Formula  Space group  Theory  Result
As1 Na1 Zn1  P4/nmm, no. 129  HSE06  computed smallest direct gap 1.15 eV; ρ_calc 4.40 g/cm3
C2 Cl5 N1  Cc, no. 9  r²SCAN+D4  computed smallest direct gap 4.72 eV